First-principles data

## PdInIrO6 (P-31c)
r2SCAN meta-GGA results
field gradient Vzz (Ir): 20.2 ×10²¹ V/m²
field gradient's asymmetry (Ir): 0.00

## Ti2GeC MAX phase (P6_3/mmc)
r2SCAN0 results
formation energy: -0.9 eV per atom

## Ru3IrO8 (Immm)
r2SCAN meta-GGA results
field gradient Vzz (Ir): -19.9 ×10²¹ V/m²
field gradient's asymmetry (Ir): 0.87
quadrupole coupling size (Ir): 392 MHz
highest NQR line (Ir): 220 MHz

## wolframite InTaO4, indium interstitial (In_i), optimal growth conditions for forming the defect
r2SCAN with HSE06 band edges results
remark: further charges may be stable
formation energy with Fermi level at valence band top (charge +1): 1.24 eV